Computed values

OFR2 gives RuCrSb2 (space group Pmc21) (spins up-up-down-down) (remark: doubtful) a total energy with respect to the solution started from parallel spins of 91.19 meV per Cr atom.
r2SCAN-L predicts that Cr1 N5 Ti2 Zr2 (space group Cm) (spins up-up-down) (remark: doubtful: it includes the strain energy of another functional's geometry) has a total energy with respect to the solution started from parallel spins of 69.26 meV per Cr atom.